First-principles data

crystal; space group; theory; result
Y3TaO7; P1, no. 1; HSE06; calculated band-gap energy 5.10 eV
EuSeO4; Cmcm; r²SCAN; "n(Eu 5d) per atom summed over filled states 0.7; DOS-weighted average of E − EF over occupied Eu 5d states -7.07 eV; n(Eu 4f) per atom summed over filled states 6.7; DOS-weighted average of E − EF over occupied Eu 4f states -0.14 eV; n(Se 4p) per atom summed over filled states 1.4; DOS-weighted average of E − EF over occupied Se 4p states -9.64 eV"
WMn2B; Cmcm, no. 63; r²SCAN; bulk modulus 253 GPa
Na3GaH6; Cmc21, no. 36; r²SCAN; "n(Ga 4s) per atom summed over filled states 0.9; occupied Ga 4s band center relative to the valence band maximum -7.71 eV; n(Ga 4p) per atom summed over filled states 2.1; occupied Ga 4p band center relative to the valence band maximum -3.25 eV; n(H 1s) per atom summed over filled states 1.3; occupied H 1s band center relative to the valence band maximum -2.56 eV"
CeO(SeO4); C2/c, no. 15; r²SCAN; ΔE(VB1–VB2) 0.59 eV
WMnRh6; P4/mmm, no. 123; r²SCAN; "interband part of Im ε(ω) at a photon energy of 0.5 eV 83; interband part of Im ε(ω) at a photon energy of 0.75 eV 60; interband part of Im ε(ω) at a photon energy of 1 eV 56; interband part of Im ε(ω) at a photon energy of 1.25 eV 55; interband part of Im ε(ω) at a photon energy of 1.5 eV 46; interband part of Im ε(ω) at a photon energy of 2 eV 50"
Li7Co5O12; P-1, no. 2; r2SCAN+U; calculated band-gap energy 1.36 eV
Cs5CdNi4F15; P63/mmc; HSE06; size of the largest magnetic moment inside any nickel atomic sphere 1.76 μB
Sr2CdRhO6; P21/c, no. 14; r²SCAN; "Vzz(Sr) -4.13 ×10²¹ V/m²; EFG asymmetry parameter η at the Sr site 0.37; magnitude of the Sr quadrupole coupling constant 30.4 MHz; highest Sr NQR frequency 5.02 MHz; Vzz(Cd) -1.65 ×10²¹ V/m²; EFG asymmetry parameter η at the Cd site 0.39"
Sr2PtAgSn2; Pmc21; r²SCAN; "mean Sr Bader volume 19.4 Å^3; mean Pt Bader volume 30.8 Å^3; mean Ag Bader volume 27.1 Å^3; mean Sn Bader volume 28.7 Å^3"
Y8P3OSe4; R-3m, no. 166; r²SCAN; "n(Se 4p) per atom summed over filled states 4.7; DOS-weighted average of E − EF over occupied Se 4p states -4.69 eV"
ZrNb2B6; P6/mmm; r²SCAN; "interband part of Im ε(ω) at a photon energy of 0.5 eV 74; interband part of Im ε(ω) at a photon energy of 0.75 eV 35; interband part of Im ε(ω) at a photon energy of 1 eV 28; interband part of Im ε(ω) at a photon energy of 1.25 eV 23; interband part of Im ε(ω) at a photon energy of 1.5 eV 19; interband part of Im ε(ω) at a photon energy of 2 eV 13"